First-principles data

Compound, Symmetry, Case, Functional, Remark, Result
a Ga dangling bond (backed by three N) near the interface of Al2O3 on Al0.25Ga0.75N(0001), -, "0.9 Å into the Al0.25Ga0.75N from interface 1, the Ga face, (0001), of Al0.25Ga0.75N against Al2O3, total charge 0, reaction: Ga-H + H2O → Ga-OH + H2", RPBE + transition-state theory with a kT/h prefactor, one path at one site in one model; not checked against measurements, log10 of the zero-point-corrected forward rate per second (at 125 °C) 3.4; log10 of the zero-point-corrected forward rate per second (at 400 °C) 7.5
"WO3(001) (monoclinic phase, bare surface)", -, "etch step CH3F(g) → CH3 (on 1 O) + F (on 1 W) (CH3F breaking its C-F bond), lateral cell area of 1.08 nm²", transition-state theory on RPBE//r²SCAN+rVV10, not checked against measurements, "log10 of the rate of crossing the barrier in s⁻¹ (from the gas at 1 Torr, per free site, 25 °C) -33.1; log10 of the rate of crossing the barrier in s⁻¹ (from the gas at 1 Torr, per free site, 250 °C) -18.5; log10 of the rate of crossing the barrier in s⁻¹ (from the gas at 1 Torr, per free site, 600 °C) -10.5"
gaseous W(NMe2)⁺, -, "quintet, cation of: (dimethylamido)tungsten", ωB97X-D3(BJ), -, Hirshfeld charge on the W atom 0.74 e; Hirshfeld charge on the dimethylamido ligand 0.26 e; Hirshfeld spin population on the W atom 4.00; Hirshfeld spin population on the dimethylamido ligand 0.00
"Zr-N cleavage by F⁻(aq) in ZrF3-NHZr(OH)3 (oxidized Zr nitride surface, cluster model)", -, "pathway with the entering group first bound to the metal, at 1 M etchant with 3 more explicit waters", r²SCAN-D4/SMD//B3LYP-D4, "this method missed its lab check; the metal has fewer neighbors than in many solids, so may react far more easily than its film; the metal may hold too few waters; ωB97M-V's barriers on metals are below measured ones; forms with a further bridge, which can be much lower, were left out", "Gibbs energy barrier at 25 °C (largest rise from the reactants or any minimum reached first) 74.3 kJ/mol; log10 of the Eyring rate per bond in s⁻¹ (25 °C, 1 mol/L of etchant) -0.2"
4H-SiC, P63mc, "Si on C's site next to interstitial H, 4H polytype, charge 0, spin 1/2, on the hexagonal site of C, about Cs symmetry, nucleus: Si with 4 C at 1.87 to 1.89 Å, 6.48 Å from the atom with the most spin", DD-PBE0 on HSE06 geometries, this charge is never the stable one, net spin on the atom (in its Voronoi cell) 0.013 electrons
amorphous In-Ga oxide (In:Ga = 3:1), -, "O atom (bonded to 3 In and 1 Ga at 2.06 to 2.22 Å), defect-free, quenched sample 2", r²SCAN, such values missed their lab check; a learned potential made the glass, quadrupole coupling C_Q of ¹⁷O -2.78 MHz; field-gradient asymmetry η 0.66
Zr2Ni2In, "P4/mbm, no. 127", r2SCAN-optimized geometry, LAK, -, "product ρλ of resistivity and mean free path (constant mean free path, along a) 31.4 ×10⁻¹⁶ Ω m²; product ρλ of resistivity and mean free path (constant mean free path, along c) 7.77 ×10⁻¹⁶ Ω m²; product ρλ of resistivity and mean free path (constant mean free path, from the conductivity's mean over directions) 15.6 ×10⁻¹⁶ Ω m²"
wz-AlN with a cation-site Gd concentration of 33.3%, -, "(0001) film, in-plane biaxial strain -1%, a single quasi-random Al32Gd16N48 configuration", LDA, not checked against measurements, lattice constant a 3.294 Å; lattice constant c 5.232 Å
pair of neutral K and Cr atoms in vacuum, -, "vs. E_cm, classical scattering on the repulsive part of V(r), lowest state found", scalar-relativistic CCSD(T), "not checked against measurements; less sure, as one determinant describes the pair poorly", momentum-transfer cross section (at 100 eV) 3.30 Å²; momentum-transfer cross section (at 300 eV) 1.88 Å²; momentum-transfer cross section (at 1000 eV) 0.960 Å²; momentum-transfer cross section (at 3000 eV) 0.447 Å²
gas-phase dissociative ionization e⁻ + P(OMe)3 → P(OMe)2 + OCH3⁺ (rearranged) + 2 e⁻, -, -, CCSD(T)//ωB97X-D3(BJ), not checked against measurements, thermochemical threshold energy at 0 K 11.17 eV
the asymmetric 27.8° grain boundary (2 -8 7)/(-10 4 1) (Σ13) in CsCl-type RuAl, -, -, RPBE, not checked against measurements; a lower structure may exist, grain boundary energy 1.58 J/m²
dissociative electron capture by gaseous GeCl(OH)3 to give Ge(OH)3 + Cl⁻, -, -, ωB97M-V//ωB97X-D3(BJ), not checked against measurements, thermochemical threshold energy at 0 K 0.51 eV
amorphous InGaZnO4 of low density (5.53 g/cm³), -, "O atom (bonded to 2 In and 1 Ga at 1.81 to 2.11 Å), defect-free, quenched sample 3", HSE06 on r²SCAN geometries, such values missed their lab check; a learned potential made the glass, quadrupole coupling C_Q of ¹⁷O 3.80 MHz
"Rh(CH2CHCH2)3 + SiH2Cl2 → Rh(CH2CHCH2)2(SiHCl2) + CH3CHCH2 (silylation, gas phase)", -, -, transition-state theory with Eckart tunneling on r²SCAN-D4//ωB97X-D3(BJ), not checked against measurements, "log10 of the rate constant in cm³ molecule⁻¹ s⁻¹ (100 °C, high-pressure limit) -19.1; log10 of the rate constant in cm³ molecule⁻¹ s⁻¹ (200 °C, high-pressure limit) -18.3; log10 of the rate constant in cm³ molecule⁻¹ s⁻¹ (300 °C, high-pressure limit) -17.8; log10 of the rate constant in cm³ molecule⁻¹ s⁻¹ (400 °C, high-pressure limit) -17.3"
"Sn interstitial in hydrogenated amorphous silicon nitride (a-SiN:H, 20 at.% H)", -, "net charge 0, mean of per-cell minimum-energy sites", r²SCAN, not checked against measurements; the glass is a bond-switching model; the guest binds to a flaw of the glass in some cells, solution energy (against bulk Sn) 1.51 eV; solution energy (against a free Sn atom) -1.61 eV
Sn in place of one Rh atom 3.7 Å below the Rh(100) surface, -, -, r²SCAN+rVV10 on rescaled rev-vdW-DF2 geometries, the same calculation in rev-vdW-DF2 missed its lab check on pure metals, "substitution energy (Sn taken from solid α-Sn, Rh returned to solid Rh) -0.59 eV"